Crystal, Space group, Method, Result
RuFeLaGe₂, No. 119, r²SCAN, field gradient Vzz (La) -7.73 ×10²¹ V/m²; field gradient's asymmetry (La) 0.05; quadrupole coupling size (La) 38.5 MHz; highest NQR line (La) 8.24 MHz; field gradient Vzz (Fe) -1.86 ×10²¹ V/m²; field gradient's asymmetry (Fe) 0.72
AgKRbI₃, No. 11, r²SCAN+rVV10, formation energy -1.21 eV per atom
C₄H₁₂BrP, No. 186, r²SCAN+rVV10, energy above hull 0.0 meV/atom; cohesive energy 3.84 eV/atom; density 1.40 g/cm³
NiH6I2, C2/m, r²SCAN+rVV10 shifted to the HSE06 gap, computed onset above band gap 0.64 eV; onset of direct absorption at 10 per μm 3.91 eV; direct absorption at 589 nm 0.00 per μm; efficiency of an ideal solar cell 0.5 μm thick by direct absorption 3.2 %
Ga₃Ba₄Si, No. 25, r²SCAN, shear modulus 15.4 GPa; Young's modulus 38.4 GPa; Poisson ratio 0.24; density 4.69 g/cm³; hydrostatic bulk modulus 23.7 GPa; universal anisotropy index 0.91
VTlCl₂F, No. 123, r²SCAN+U, mean Bader basin volume (Tl) 28.0 Å³; mean Bader basin volume (V) 11.2 Å³; mean Bader basin volume (Cl) 26.0 Å³; mean Bader basin volume (F) 14.8 Å³
Cs2EuBr4, I4/mmm, r²SCAN+rVV10, formation energy -2.15 eV per atom
TaNbMo2, P4/mmm, r²SCAN, mean Bader basin volume (Ta) 15.8 Å³; mean Bader basin volume (Nb) 14.8 Å³; mean Bader basin volume (Mo) 18.0 Å³